First-principles data

1. low-cristobalite SiO₂ (101) facet terminated by single silanols at 4.9/nm², surface O atom (bonded to H and Si, and to Ge of the adsorbate; donating an H bond to O; level with the adsorbate-free surface's top heavy atom) beside intact adsorbed GeCl2, coverage 0.61 per nm²: PBEsol ΔSCF on r2SCAN+rVV10 geometries (remark: its lab check passed, but had no case like this) O 1s core ionization energy (relative to the vacuum level of the surface with no adsorbate, calibrated using one experimental peak) 539.19 eV, ΔBE(O 1s) vs. the substrate peak 1.25 eV
2. N on O's site in a stack of amorphous Al2O3 between Ru(0001) electrodes, 1.4 Å from the electrode's outer plane at interface 1, at a site bonded to 2 Al + 1 Ru, 10.5×10¹³ per cm²: HSE06 (remark: one site in one model; the defect moves or rebonds away from this site; run without spin; only its sign was checked against measurements) ΔSBH for electrons (positive = increase in effective work function) -0.19 eV
3. peroxide defect formed by hole self-trapping (charge state +2) in amorphous In-Ga-Zn-O (In:Ga:Zn = 2:1:1), mean over sites at the top of the valence band: DD-PBE0 (remark: a learned potential made the glass; not checked against measurements, and a related check on crystals missed) E_CBM - E(+2/0) 1.75 eV, E(+2/0) - E_VBM 1.41 eV
4. [Mn(HO₂)(OH)(H₂O)₄]⁰(aq), octahedral, sextet, ligand bound by 1 O, protonated at O; ligand, in any protonation state: peroxide: B3LYP-D4/C-PCM with no outer waters highest harmonic frequency 3836 cm-1
5. gaseous AlH2(vinyl)⁺, doublet, cation of: dihydrido(vinyl)aluminium: ωB97X-D3(BJ) zero-point vibrational energy 1.428 eV, lowest normal-mode frequency (harmonic) 128 cm-1, highest harmonic frequency 3186 cm-1
6. substitutional N at the O site in orthorhombic Hf₀.₅Zr₀.₅O₂ between TiN(111) electrodes with an excess of 5.6 O per nm², 1.5 Å from the electrode's outer plane at interface 1, at a site bonded to 2 Hf + 3 Ti, 6.3×10¹³ per cm²: HSE06 (remark: one site in one model; run without spin) ΔN_Bader of the electrode due to the defect (positive for electrons gained) -0.41, net atomic charge of N from Bader analysis -1.87 e
7. Si(110) slab with H atoms on the remaining surface sites, band of the bend of H bonded to two Si (one mode per cell) at the reacting site after the step SiH3* → SiH* + H2(g) (at two bonded surface atoms (Si-SiH3 and Si-H)), 1.3 nm² cell: PBEsol (remark: not checked against measurements; the product may have lower forms) IR band intensity per simulation cell (electric field along the surface normal) 1.8 km/mol
8. first intermediate in the aqueous oxidation of the Si-Si bond of Si(SiH3)F2-SiH3 (a cluster model of silicon) by HO2⁻, 3 further explicit waters, etchant at 1 mol/L, multistep oxidation; at this point: adduct: B3LYP-D4/C-PCM length of the Si–Si bond to the leaving group 2.350 angstrom, d(Si–O) of the new bond 2.010 angstrom, angle of the new bond relative to the bond to the leaving group 87 degrees
9. 2H-MoSe2 in P63/mmc, S on Se's site: HSE06 only stable charge state 0.00 e
10. CH₂CC* → CHCC* + H* on the Si-terminated tetragonal MoSi₂(112) surface: rev-vdW-DF2 length of the breaking C-H bond in the transition state 1.47 angstrom, TS imaginary mode frequency with a frozen slab (absolute value) 1158 cm-1, net adsorbate charge at the transition state from Bader analysis -2.37 e, zero-point vibrational energy correction to the forward reaction barrier -0.17 eV
11. Y-substituted wurtzite AlN (8.33% cation-site substitution), (0001) film at -3% biaxial strain, one quasi-random Al44Y4N48 cell, single domain: r2SCAN+rVV10 (remark: not checked against measurements) e33 1.14 C/m², e31 -0.80 C/m², e15 -0.60 C/m², effective e31 of a clamped film -1.16 C/m²
12. bare amorphous InGaZnO4, reaction AlMe2* → AlMe* + Me* (further dissociation; following AlMe3 → AlMe2* + Me*; the grafted Al is bonded to two O of the surface), 1.16 nm² cell: r2SCAN+rVV10 (remark: one patch of a glass that a learned potential made) d(C-Zn) of the new bond, product 2.22 angstrom
13. hexagonal wurtzite AlN(0001) slab between the Si-terminated (111) surfaces of two CoSi₂ electrodes shorted together, 8 cation planes thick, fluorite-type CoSi2 strained to fit the film, abrupt single-domain model: LDA on r2SCAN+rVV10 geometries (remark: the same calculation in HSE06 missed its lab check; an electrode reconstructed) conduction-band offset from the electrode Fermi level (P away from the interface) 1.61 eV, electron SBH at the interface on the head side of the polarization vector 2.04 eV, Schottky barrier for holes ΦBp (P away from the contact) 2.72 eV, p-type Schottky barrier with polarisation pointing towards the interface 2.30 eV
14. Mo(110) (clean surface), reaction SiPh(OMe)3 → C9H13O3Si* + H* (by C-H scission; SiPh(OMe)3 = trimethoxy(phenyl)silane), 1.12 nm² cell: rev-vdW-DF2//r2SCAN+rVV10 (remark: not checked against measurements) energy of the adsorbed products relative to the separated reactants -4.48 eV
15. isolated neutral Sb–Hg atom pair, lowest electronic state found, classical scattering by the repulsive part of the potential, Sb striking Hg at rest, by laboratory energy: scalar-relativistic r2SCAN (remark: not checked against measurements) Sn(E = 161 eV) 443 eV Å², Sn(E = 482 eV) 883 eV Å², Sn(E = 1607 eV) 1710 eV Å², Sn(E = 4821 eV) 2870 eV Å²
16. CoSi2 in Fm-3m, B on Si's site: PBEsol (remark: not checked against measurements) relative formation energy of B (most stable site = 0) under extreme Co-rich conditions, at which a native defect forms at no energy cost 0.89 eV, relative formation energy of B (most stable site = 0) under extreme Si-rich conditions, at which a native defect forms at no energy cost 2.17 eV, ΔEf relative to the most stable B site (midpoint chemical potentials) 1.53 eV
17. the gas-phase reaction ScCl3(OH2) → ScCl3 + H2O: a collision-limit estimate on CCSD(T)//PBE0-D3(BJ) (remark: not checked against measurements) upper bound on log10(k∞/s⁻¹) at 200 °C 2.5, upper bound on log10(k∞/s⁻¹) at 300 °C 4.9, upper bound on log10(k∞/s⁻¹) at 400 °C 6.5
18. bare Ru(0001), surface Ru atom (bonded to 9 Ru, and to N of the adsorbate; 0.2 Å above the adsorbate-free surface's top heavy atom; one of 3 alike) beside intact adsorbed HfCp(NMe2)3, coverage 0.99 per nm²: r2SCAN on r2SCAN+rVV10 geometries net Bader charge of the ruthenium atom in the ground state 0.00 e, Bader charge of Ru with the core hole (hole charge included) -0.26 e
19. Gd-substituted wurtzite AlN (33.3% cation-site substitution), (0001) film at +3% biaxial strain, one quasi-random Al32Gd16N48 cell, uniform polarization reversal through the layered hexagonal structure: PBEsol (remark: the same calculation in r2SCAN+rVV10 missed its lab check; real films switch at far lower fields) Ec (intrinsic, max. path slope, forward) 20.1 MV/cm, backward-switching intrinsic Ec, from the steepest gradient of the energy–polarization path 20.7 MV/cm
20. arsenic-doped 2H-MoSe₂ (P63/mmc) at a doping level of 6.7×10²⁰ atoms/cm³ (2.08% Se-site substitution), bulk layered crystal, periodic array of neutral dopants, at the undoped r2SCAN+rVV10 lattice, no spin-orbit coupling: LAK on r2SCAN+rVV10 geometries (remark: not checked against measurements) VBM shift upon doping, with host-core alignment 0.087 eV, spectral weight retained by the valence band edge 94 %, proportion of the VBM wavefunction residing on As 3.0 %, CBM shift upon doping, with host-core alignment 0.028 eV, unfolded spectral weight of the conduction band minimum 98 %, fraction of the conduction band edge state on arsenic 0.1 %
21. pristine NiSi(010) in the Pnma setting with b as the smallest lattice parameter, surface Ni atom (bonded to 4 Si, and to Cl of the adsorbate; 0.2 Å above the adsorbate-free surface's top heavy atom; one of 2 alike) beside intact adsorbed SiMeCl3, coverage 0.89 per nm²: r2SCAN ΔSCF on r2SCAN+rVV10 geometries (remark: its lab check passed, but had no case like this; the thin slab distorts; the surface is metastable, as it has a lower form; at best metastable, as a reacted form is lower) ΔBE(Ni 2p3/2) vs. the substrate peak -0.89 eV, initial-state component of the Ni 2p3/2 binding energy shift with respect to the substrate line -0.84 eV, final-state (screening) contribution to the Ni 2p3/2 binding energy shift from the substrate line -0.05 eV
22. amorphous Al₂O₃ with 7.2 OH/nm², reaction [C2F3O2]* + MoO2Cl2 → Cl* + [C2F3O2]MoO2Cl* at a full inhibitor layer of CF3COOH (bound by CF3COOH + OH* → C2O2F3* + H2O; 3.6 per nm²), less one molecule per cell,, 1.11 nm² cell: HSE06-D3(BJ)//r2SCAN+rVV10 (remark: not checked against measurements; one patch of a glass that a learned potential made; the slab has a lower form) ETS relative to the separated reactants 0.37 eV, barrier height measured from the adsorbed state 1.55 eV
23. CoSi-on-CoSi(100) thermal ALD (Co/Si-terminated starting surface, Co(CH₂CHCH₂)(CO)₃ pulse then SiH₃Cl pulse), doses: 10 Pa for 2 s then 100 Pa for 10 s, with 5 s purges: a mean-field microkinetic model on optB88-vdW//rev-vdW-DF2 (worse than guessing on published processes) (remark: this model missed its lab check; growth from the precursor alone may be false; the model has no sink for the precursor's carbon, so any that stays limits growth; unlimited, CVD-like growth from an endless supply of gas, off the film's composition, with solid C favoured) net growth per cycle of cobalt at a deposition temperature of 300 °C 27 atoms/nm², net growth per cycle of silicon at a deposition temperature of 300 °C 54 atoms/nm², net growth per cycle of cobalt at a deposition temperature of 400 °C 740 atoms/nm², net growth per cycle of silicon at a deposition temperature of 400 °C 1500 atoms/nm²
24. Co in P6₃/mmc, suspended 0.58 nm diameter [0001]-oriented nanowire, 10 atoms per repeat: PBEsol (remark: this method missed its lab check on elements' work functions) electron work function 4.42 eV
25. gaseous Ga(dmae)⁺, doublet, cation of: (2-dimethylaminoethoxo)gallium: ωB97X-D3(BJ) zero-point vibrational energy 3.992 eV
26. W(110) (clean surface), reaction Hf(NO3)4 → HfN4O12* (with its ring open) at a full inhibitor layer of acetic acid (bound by AcOH → C2H3O2* + ½ H2; 7.4 per nm²), 1.48 nm² cell: r2SCAN+rVV10 (remark: an unconfirmed saddle; its electronic state is in doubt; other bonds change too; the inhibitors move aside, over an unknown barrier) QTAIM charge of the reacting O atom at the transition state -0.85 e, QTAIM charge of the reacting N atom at the transition state 0.30 e
27. a single Rh adatom at an A step (with a square microfacet), with Ta in every second site of its edge, of Rh(111): transition-state theory on r2SCAN+rVV10 with PBEsol's prefactor (remark: this method missed its lab check on barriers; the slab's magnetism may be an artefact; the added element's arrangement is assumed) per-path rate constant for adatom hopping on the terrace at 25 °C 5.5e+08 s⁻¹, per-path rate constant for adatom hopping on the terrace at 100 °C 2.9e+09 s⁻¹, per-path rate constant for adatom hopping on the terrace at 250 °C 2e+10 s⁻¹, per-path rate constant for adatom hopping on the terrace at 400 °C 5.6e+10 s⁻¹
28. substrate-free HfO₂ film 6 cation layers thick, cut parallel to the (100) plane of the monoclinic P21/c crystal, with 2 × (O replaced by NH) on each face per 27 Å² cell: HSE06 on r2SCAN+rVV10 geometries (remark: this method missed its lab check; sensitive to the arrangement of H; the k-mesh can miss a band edge) depth of the bulk valence band maximum below the average of the two surface vacuum levels 6.83 eV
29. the gas-phase ion-pair formation e⁻ + TaCl3Br2 → TaCl3Br⁺ + Br⁻ + e⁻: PBE0-D3(BJ)//ωB97X-D3(BJ) (remark: not checked against measurements) minimum energy thermochemically required for the reaction at 0 K 6.76 eV
30. rutile TiO2 in P42/mnm, Nb on Ti's site: DD-RSH-CAM (remark: this method missed its lab check on levels) spectral width of the emission at T = 300 K (h⁺ capture, initial q = 0) 0.71 eV
31. 2-atom titanium cluster on the (100) surface of copper, lowest form found, unreacted with the surface: RPBE (remark: the same calculation in r2SCAN+rVV10 missed its lab check) average adatom–adatom binding energy per atom of the cluster, isolated-adatom reference (positive = attractive) 0.44 eV, ΔE for detaching one adatom to infinite separation on the surface 0.87 eV, formation energy per atom relative to the bulk metal 1.30 eV, cohesive energy per atom of the adsorbed cluster, including its bonding to the surface, vs. free atoms (positive = bound) 3.52 eV
32. W₂C in P3̄1m, vacancy-mediated migration of Ag, on W's site, paired with a vacancy of W: optB86b-vdW on r2SCAN geometries (remark: the same calculation in r2SCAN missed its lab check) Q at fixed vacancy concentration 2.77 eV